Computed values

According to r2SCAN, Mg2CdO3(010) [Cc] (15.1 Å film) has a calculated smallest direct gap of 2.288 eV.

At the PBEsol level, a neutral Zn-on-Sn antisite in ScZnSn [Pnma] (24-atom cell) shows a density of states within about 0.4 eV of the Fermi level of 0.547 states/eV per atom.

At the r2SCAN level, the (100) surface of Co5Pd2 [C2/m] (8.4 Å film) shows a density of states within about 0.2 eV of the Fermi level of 0.847 states/eV per atom, a spin polarisation near the Fermi level of -65.55 % and a largest spin moment on one atom of 2.155 μB.

At the PBEsol level, a neutral vacant tantalum site (Va_Ta) in Ta2Nb5 [C2/m] (28-atom cell) shows a density of states within about 0.4 eV of the Fermi level of 1.322 states/eV per atom.

At the LDA level, Ba3SrZn8Al2Sn6 [Fmm2] (remark: doubtful) shows a density of states within about 0.4 eV of the Fermi level of 0.265 states/eV per atom.

According to r2SCAN, In3GaPSb3(11-20) [R3m] (8.8 Å film) has an ionization potential of 4.92 eV.

At the LDA level, Pd substituting for Cu in Cu2CdGeS3Te [Cm] (1 in 8) (remark: doubtful: it includes the strain energy of another functional's geometry) shows a substitution energy of 0.46 eV.

At the PBEsol level, the (010) surface of GdO2 [C2/m] (5.8 Å film) shows an electron affinity of 1.94 eV.

At the r2SCAN level, CoAu2CuSn4(11-20) [P3m1] (10.3 Å film) shows a density of states within about 0.2 eV of the Fermi level of 0.593 states/eV per atom.

At the PBEsol level, a neutral vacant cadmium site (Va_Cd) (site 5 of 5) in MgCd5Se2Te4 [P3m1] (36-atom cell, from the pure elements) shows a defect formation energy of 3.16 eV.

According to HSE06, tin-site gold (Au_Sn) in hexagonal Mn3Sn [P63/mmc] (1 in 6) has a density of states within about 0.4 eV of the Fermi level of 0.438 states/eV per atom, a spin polarisation near the Fermi level of -47.39 %, a net spin moment of the cell of 74.7 μB and a largest spin moment on one atom of 4.262 μB.

At the r2SCAN+SOC level, S substituting for Sb in In4N2PSb [Amm2] (1 in 4) shows a density of states within about 0.4 eV of the Fermi level of 0.126 states/eV per atom.

According to SevenNet-0 (machine-learned potential), CaMgSc2Zn4 [R-3m] has a bulk modulus of 60 GPa.

At the AM05 level, the (010) surface of YSc5S6 [C2/m] (5.5 Å film) shows a density of states within about 0.2 eV of the Fermi level of 0.456 states/eV per atom.

According to HSE06, a neutral vacant rubidium site (Va_Rb) in RbSnBi [P63mc] (24-atom cell) has a calculated gap between filled and empty levels of 0.000 eV.

At the PBEsol level, a neutral gallium-on-magnesium antisite defect (Ga_Mg) in Mg6Ga5N [R-3c] (24-atom cell, from the pure elements) shows a defect formation energy of 0.89 eV.